Calculated properties

r2SCAN predicts that the (11-20) surface of Ti4ZnGeC2 (P-6m2) (7.6 Å film) has an electronic density of states near the Fermi level (within about 0.2 eV) of 0.607 states/eV per atom. r2SCAN predicts that Ca$_{2}$IrZn$_{6}$ (P$\bar{3}$m1) (remark: doubtful) has an electronic density of states near the Fermi level (within about 0.2 eV) of 0.314 states/eV per atom.